Simulation summary

Al₄N₂PAs (space group No. 156), carbon substitutional on arsenic, 1/4 substitution; DFT-PBEsol; near-Fermi-level density of states (DOS, window half-width ≈ 0.4 eV): 0.098 states/eV per atom
FeB (space group No. 63), zirconium substitutional on iron, 1/12 substitution; DFT-HSE06; near-Fermi-level density of states (DOS, window half-width ≈ 0.4 eV): 0.226 states/eV per atom; spin polarization near E_F: -22.80 %; total spin moment per cell: 30.42 μB; maximum atom-resolved spin moment: 3.037 μB
IrCoPbO₆ (space group No. 149), neutral cobalt self-interstitial, 27-atom simulation cell; vdW-DF2 (remark: doubtful: the cells may be in different spin or electronic states, so their differences needn't come from the stated change); near-Fermi-level density of states (DOS, window half-width ≈ 0.4 eV): 0.515 states/eV per atom
Ta₉VGe₆ (space group No. 38), neutral tantalum vacancy defect (next to 5 Ge, 8 Ta and 2 V), 32-atom simulation cell; r2SCAN+SOC; near-Fermi-level density of states (DOS, window half-width ≈ 0.4 eV): 0.499 states/eV per atom
HfTaPd₆ (space group No. 194), neutral interstitial carbon atom, 32-atom simulation cell; HISS; near-Fermi-level density of states (DOS, window half-width ≈ 0.4 eV): 0.225 states/eV per atom
Au₃Ag₂In (space group No. 59); WC; near-Fermi-level density of states (DOS, window half-width ≈ 0.4 eV): 0.274 states/eV per atom
AuIn₂ (space group No. 225), lithium substitutional on gold, 1/8 substitution; DFT (LDA); near-Fermi-level density of states (DOS, window half-width ≈ 0.4 eV): 0.314 states/eV per atom
Ti₂NbSi₆ (space group No. 21), neutral silicon vacancy defect (14-fold site), 36-atom simulation cell; DFT-r2SCAN; near-Fermi-level density of states (DOS, window half-width ≈ 0.4 eV): 0.391 states/eV per atom
Sc₄Sb₃Te (space group No. 65); TM; near-Fermi-level density of states (DOS, window half-width ≈ 0.4 eV): 0.347 states/eV per atom
Sr₂Mg₄SnGe₃ (space group No. 21); DFT-PBEsol (remark: doubtful); near-Fermi-level density of states (DOS, window half-width ≈ 0.4 eV): 0.187 states/eV per atom
NbPtGe (space group P21/m), neutral Nb vacancy (next to 5 Ge and 5 Pt), 36-atom cell; DFT-r2SCAN; near-Fermi-level density of states (DOS, window half-width ≈ 0.4 eV): 0.490 states/eV per atom
TaNb3Mo4 (space group Pmmm), Pb substituting for Mo (next to 4 Nb and 4 Ta), 1 in 16; DFT-r2SCAN; near-Fermi-level density of states (DOS, window half-width ≈ 0.4 eV): 0.666 states/eV per atom